Calculated properties

Calculations on the gas-phase ion-pair formation e⁻ + InH(NMe2)2 → InH(NMe2)⁻ + NMe2⁺ (rearranged) + e⁻ with PBE0-D3(BJ)//ωB97X-D3(BJ) (remark: not checked against measurements) yield a thermodynamic energy threshold E_thr at 0 K of 6.62 eV. Calculations on the gas-phase ion-pair formation e⁻ + SnMe(NMe2) → SnMe⁻ + NMe2⁺ (rearranged) + e⁻ with CCSD(T)//ωB97X-D3(BJ) (remark: not checked against measurements) yield a thermodynamic energy threshold E_thr at 0 K of 7.63 eV. With CCSD(T)//ωB97X-D3(BJ), we obtain for the gas-phase dissociative ionization e⁻ + Ru(MeCp)(NH2) → Ru(NH2) + MeCp⁺ + 2 e⁻ (remark: not checked against measurements; some of this molecule's thresholds have a large triples correction; a ground state's spin is unsure) a thermodynamic energy threshold E_thr at 0 K of 13.00 eV. With PBE0-D3(BJ)//ωB97X-D3(BJ), we obtain for the gas-phase dissociative electron attachment e⁻ + MnCp(CO)(SMe2) → Mn(CO)(SMe2) + Cp⁻ (remark: not checked against measurements) a thermodynamic energy threshold E_thr at 0 K of 1.80 eV.